DFT results

| Crystal | Space group | System | Method | Result |
|---|---|---|---|---|
| HT-lithium cobalt oxide | - | (0001) surface, non-spin-polarized | r2SCAN+U | VBM depth below vacuum 3.17 eV |
| Hf<sub>2</sub>AlC MAX phase | - | - | PBEsol | shear modulus of elasticity 111 GPa; Young's modulus of elasticity 264 GPa |
| hexagonal Hf<sub>5</sub>CuSn<sub>3</sub> | P6<sub>3</sub>/mcm | - | r2SCAN, harmonic | r2SCAN wavenumber of the lowest Γ-point optical phonon (negative when imaginary) 21 cm⁻¹; largest vibrational wavenumber at the Brillouin-zone centre (r2SCAN, LO shift omitted) 207 cm⁻¹; lowest cell-doubling phonon frequency (r2SCAN, negative if imaginary) 25 cm⁻¹; max. imag. phonon freq. (r2SCAN, listed as negative, 0 if none) 0 cm⁻¹; maximum phonon energy ħω_max (r²SCAN) 207 cm⁻¹; average phonon frequency ⟨ω⟩ calculated with r2SCAN 122 cm⁻¹ |
| tetragonal CoNiSi<sub>4</sub> | I4<sub>1</sub>/amd | - | r²SCAN | Δω = ω(compressed) − ω<sub>0</sub> of the highest Raman-active mode at 1% linear compression 24.3 cm⁻¹ |